Calculated properties

Crystal, Symmetry, System, Method, Remark, Result
TaTiN2 (tantalum titanium nitride), P4/mmm, +1.6% equibiaxial strain in (001), LDA, -, frequency of the lowest Γ-point optical mode (negative values denote imaginary frequencies) 151.4 cm^-1
WMo2N3 (tungsten molybdenum nitride), C2/m, "[100], [010] shear strain component = +3.6%", r²SCAN, -, mean nearest-neighbour (NN) spacing 2.144 Å; min. W–1NN distance 2.132 Å; maximum first-shell bond length around tungsten 2.201 Å
WTi3O8 (tungsten titanium oxide), C2/m, -, r²SCAN, -, formation energy -3.01 eV per atom
Cd5S2SeTe2, R3m, -1% equibiaxial strain in (0001), Stillinger-Weber (force field), -, elastic strain energy 1.641 meV atom⁻¹; direction-averaged in-plane stress σ_ip (positive for tension) -0.941 GPa
Au-Pb-Bi compound Au4PbBi, F-43m, +0.8% equibiaxial strain in (001), MACE-MPA-0 (machine-learned potential), -, V/N 22.5 Å³ per atom
W-Co compound WCo2, I4/mmm, -, GGA-PBEsol, -, mean nearest-neighbour (NN) spacing 2.495 Å; unit cell dimension a 3.031 Å; c-axis length 7.803 Å; avg. NN distance at the Co site (8 neighbors) 2.513 Å
AlB2-type BaGa2, P6/mmm, -, PET-MAD-S 1.6 (machine-learned potential), -, V/N 28.7 Å³ per atom
ZrSi4C3Ge2, P3m1, -, SCAN, doubtful: it includes the strain energy of another functional's geometry, formation energy 0.04 eV per atom
ordered CdS0.5Te0.5, P3m1, -0.75% equibiaxial strain in (0001), PET-OMAD-S (machine-learned potential), -, frequency of the lowest Γ-point optical mode (negative values denote imaginary frequencies) 17.16 cm^-1
La2TaNbO8, P2, +1% uniaxial strain along [001], MACE-MPA-0+D3(BJ) (machine-learned potential), -, "elastic strain energy 0.652 meV atom⁻¹; uniaxial stress (+ tensile, − compressive) 1.547 GPa"
Hf3SnO8 (hafnium tin oxide), P-43m, -, GGA-PBE, -, V/N 11.2 Å³ per atom
PbRuO3 (lead ruthenium oxide), Imma, -, GGA-PBE, doubtful: it includes the strain energy of another functional's geometry, formation energy -1.00 eV per atom